Ir(111)-(2×2) with 0.25 ML of O in fcc sites, surface Ir atom (bonded to 9 Ir, and to C of the adsorbate; 1.1 Å below the adsorbate-free surface's top heavy atom) beside the adsorbed product of the step RuCp2 → C10H9Ru* + H* (RuCp2 dissociates at a C-H bond of a ring), surface coverage 0.98 nm⁻² by RPBE ΔSCF on r²SCAN+rVV10 geometries (remark: its lab check passed, but had no case like this; the product may have lower forms) => iridium 4f7/2 electron binding energy below the Fermi level after calibration against a single experimental peak 60.47 eV, Ir 4f7/2 CLS relative to the substrate component -0.33 eV